B solute at the fcc Cu Σ3 (112)[1-10] STGB, solute concentration per unit boundary area: 1.6 nm⁻² by RPBE (remark: the same calculation in r2SCAN missed its lab check) => strongest-binding-site segregation energy, relative to the most stable site in bulk Cu (negative if bound) -0.88 eV